Simulation summary

compound; functional; binding of CO2 [kJ/mol]; binding of C2H2 [kJ/mol]; binding of Xe [kJ/mol]
MOF Mg(pyz)2TiF6; r2SCAN-D4; 52.9; 53.5; 31.0